At the r²SCAN+rVV10 level, ZnBeI₄ (I222) shows an average Bader volume per Zn atom of 15.4 Å³, an average Bader volume per Be atom of 2.7 Å³ and an average Bader volume per I atom of 49.5 Å³.